PBEsol predicts that WGe3O8 [No. 71] (remark: doubtful: the cell and its end members may not have kept one structure) has a mixing enthalpy with respect to P42/mnm GeO2 and P42/mnm WO2 of 71.35 meV atom⁻¹.